ordered InAs0.625Sb0.375 (Pm, No. 6), Ti substituting for In (Ti_In) (site 8 of 8), 1 in 16; DFT (r2SCAN); total magnetization of the cell 0.926 μB; largest single-site spin moment (m_max) 0.817 μB